DFT results

crystal & system & method & remark & ΔZPE of the pre-reaction complex (vs. free molecule + bare glass) [eV] & ΔZPE‡ relative to the separated gas molecule and glass host [eV] & zero-point vibrational energy correction to ΔE$_{rxn}$ (from the separated molecule and glass, by-product taken out to the gas phase) [eV] \\
\hline
a-Si:H supercell of composition H$_{12}$Si$_{108}$ (hydrogen atomic fraction 10%) & reaction Si-H + HCl → Si-Cl + H2 of one molecule with one Si-H bond, at one 1.5 Å bond picked as typical, with the attacked Si bonded to H at 1.50, Si at 2.33, Si at 2.35 and Si at 2.48 Å, and the leaving H to 1 Si & r²SCAN+rVV10 & a learned potential made the glass; some cells of the glass have a lower form & 0.05 & 0.01 & -0.07 \\